DFT results

With SevenNet-l3i5 (machine-learned potential), we obtain for HfWFe2 (P4/mmm, no. 123) a heat of formation of -0.07 eV/atom.